Calculated properties

With PBEsol, we obtain for Co6BSn2 in Fm-3m a cell volume per atom of 11.5 Å³/atom.

With r2SCAN+D3(BJ), we obtain for a neutral Bi-on-Cu antisite defect (6-fold site) in Cu<sub>7</sub>BiO<sub>12</sub> in Im-3, no. 204 (40-atom cell, μ<sub>i</sub> = μ<sub>i</sub>(pure element)) a formation energy E<sub>f</sub> of -0.78 eV.